Formula	Symmetry	System	Theory	Remark	Result
ordered PtS1.5Se0.5	#8	2D sheet, 1 layer	optB88-vdW	-	computed band gap 1.64 eV
AuCu2Sn3 intermetallic	#148	(11-20) surface plane, 7.3 Å film	optB88-vdW	doubtful: it includes the strain energy of another functional's geometry	surface energy 1.03 J/m²
ordered Sn1.5Si5.5C	#156	germanium at the tin position (site 1 of 3), 1 in 9	r²SCAN+SOC	doubtful: it includes the strain energy of another functional's geometry	substitution energy -0.90 eV
mitrofanovite Pt3Te4 (11-20) surface	#166	4.0 Å film	PBEsol	-	surface energy 0.86 J/m²
La8Ru3Pt2 intermetallic	#2	neutral antisite platinum on the ruthenium sublattice (6-fold site), 26-atom cell	optB88-vdW	-	density of states within about 0.4 eV of the Fermi level 0.726 states/eV per atom
1T-HfTe2	P-3m1	Sb substituting for Te, 1 in 18	r²SCAN+D3(BJ)	-	lattice constant a 3.965 Å; lattice constant c 6.691 Å; mean distance from the doped site to its 3 nearest neighbours 2.856 Å; change in volume per atom -1.452 %
Ni3In4 intermetallic	#12	-	r2SCAN	-	energy of formation -0.13 eV per atom
hcp Er (0001) surface	-	8.6 Å film	r2SCAN	doubtful	net moment 3.37 μB per atom
magnesium palladium arsenide MgPd2As	#63	-	v2-sregTM	-	density of states within about 0.2 eV of the Fermi level 0.368 states/eV per atom
Tl2MgSiTe4 (100) surface	#121	12.5 Å film	TM	-	electron affinity 4.50 eV
Zn2Mg2S3Te (010) surface	#8	10.0 Å film	r²SCAN-L	-	electron affinity 3.18 eV
tantalum tungsten sulfide TaWS4	#160	neutral tantalum vacancy, 24-atom cell, from the pure elements	rVV10	-	defect formation energy 4.92 eV
DyTi2In3Ga intermetallic	#42	-	PBEsol	-	volume 20.2 Å³ per atom
yttrium cobalt telluride Y3CoTe	#11	-	r2SCAN	-	shortest distance between two atoms 2.349 Å
Ni4Ag3In3 intermetallic	#164	neutral silver vacancy (11-fold site), 30-atom cell	r2SCAN	-	mean outward shift of the defect site's first shell of neighbours -0.052 Å; largest shift of a host atom 0.154 Å
A15 RhCr3	-	yttrium at the chromium position, 1 in 24	PBEsol	doubtful: the cells may differ in a second way, such as a distortion that only some of them made, so their differences needn't come from the stated change	substitution energy 2.01 eV
RuTiSrBaO6	#216	-	r2SCAN	-	energy of formation -2.74 eV per atom
MnCl2Br2	#2	neutral chlorine vacancy, 30-atom cell	rVV10	-	net spin moment of the cell 19 μB; largest spin moment on one atom 3.444 μB
chromium selenide Cr2Se3	#163	zinc at the chromium position (site 2 of 3), 1 in 16	LDA	doubtful: the average over energy may be far from the value at the Fermi level itself, and can even change the other way	spin polarisation near the Fermi level 84.78 %
yttrium copper phosphide YCuP	#187	(11-20) surface plane, 11.7 Å film	LDA	-	computed band gap 0.00 eV
A15 Cr3Si	-	antimony at the chromium position, 1 in 24	PBEsol	-	density of states within about 0.4 eV of the Fermi level 0.747 states/eV per atom
Ir4Al3Sn3	P2/m	-	r²SCAN+rVV10	-	computed band gap 0.00 eV
InGaO2	R-3m	(11-20) surface, 9.0 Å film	r²SCAN+D3(BJ)-ATM	doubtful: the gap is so narrow that the bands may be crossed or inverted	computed smallest direct gap 0.795 eV
V2CrS6	C2/m	sheet, 1 layer	HSE06+D3(BJ)	-	density of states within about 0.2 eV of the Fermi level 0.178 states/eV per atom; spin polarisation near the Fermi level 56.50 %; largest spin moment on one atom 2.776 μB
ZrScIr3In2 intermetallic	#6	-	HISS	-	computed band gap 0.00 eV
barium silver antimonide BaAg2Sb2	#67	calcium at the barium position, 1 in 6	PBEsol	-	density of states within about 0.4 eV of the Fermi level 0.286 states/eV per atom
TiCr2 intermetallic	-	slab model of the (10-10) surface, about 8 Å thick	r2SCAN	-	work function 4.05 eV
RhCu4Al5 intermetallic	#83	(110) surface plane, 13.9 Å film	HISS	-	work function 4.21 eV
zirconium nickel arsenide ZrNi5As	#123	-	HSE06	-	density of states within about 0.4 eV of the Fermi level 0.311 states/eV per atom
famatinite-type Cu3SbSe4	-	molybdenum at the antimony position, 1 in 4	PET-MAD-S 1.6 (machine-learned potential)	-	substitution energy -0.43 eV
V4SnC2Se	P-6m2	-	SevenNet-l3i5 (machine-learned potential)	without LO-TO splitting	top optical phonon 610 cm⁻¹
Ga2Al3NP4	#44	-	GFN1-xTB (tight binding)	-	bulk modulus 72 GPa